Simulation summary

Formula & Symmetry & Case & Theory & Remark & Resistivity at 300 K [μΩ cm] & experimental value \\
\hline
Ag2BaCaCd2 & No. 164 & lattice parameters set to BaCaAu2Ag2 values & r2SCAN & - & 26.0 & - \\
Ca2Pd3Zn & R-3m & - & PBEsol & - & 9.5 & - \\
MoSi2V & No. 25 & - & PBEsol & - & 20.1 & - \\
Ir2PtZr & No. 123 & - & PBEsol & - & 8.0 & - \\
Ge2Nb & No. 139 & - & PBEsol & - & 11.5 & Ge2Nb (hexagonal, P6222): resistivity = 67 μΩ cm \\
WC-type NV & No. 187 & - & PBEsol & doubtful & 19.0 & NV (fcc, Fm-3m): resistivity = 85 μΩ cm \\
CuNbZn & No. 187 & - & r2SCAN & - & 41.8 & - \\
C4Nb2TaTi & No. 25 & - & r2SCAN & - & 24.1 & - \\
LaZrNi2Ge2 & P-3m1 & - & PBEsol & - & 53.4 & - \\
Co2AlGa2 & P-3m1 & - & PBEsol & - & 17.3 & - \\
Mo2Si & No. 189 & - & PBEsol & - & 78.9 & - \\
BaCa3Pd & No. 221 & - & r2SCAN & - & 44.4 & - \\